Simulation summary

Mo1 Nb1 Pt4 (#47); r2SCAN (remark: metallic, and in good metals electrons carry most of the heat); Pugh ratio (K/G) 2.11; longitudinal wave velocity 5.13 km/s; vt 2.76 km/s; average speed of sound 3.08 km/s; ΘD 369 K; minimum lattice thermal conductivity 0.96 W/(m·K)
Ba3MgPt2O9 (P63/mmc); r2SCAN (remark: metallic, and in good metals electrons carry most of the heat); Pugh ratio (K/G) 2.31; longitudinal wave velocity 4.81 km/s; vt 2.52 km/s; average speed of sound 2.82 km/s; ΘD 350 K; minimum lattice thermal conductivity 0.95 W/(m·K)